Calculated properties

surface reaction CH3C(O)CHCCHC* + O* ⟶ CH2C(O)CHCCHC* + OH* on the Ru(0001) slab
functional: rev-vdW-DF2
remark: the barrier may be too low, as DFT didn't follow the whole path
transition-state C–H bond length for the bond being broken: 1.62 angstrom
length of the forming H-O bond in the transition state: 1.12 angstrom
abs(ν_imag) at the TS, rigid slab: 767 1/cm
net Bader charge of the adsorbate at the transition state: -1.90 e
ΔE_ZPE‡ for the forward reaction: -0.16 eV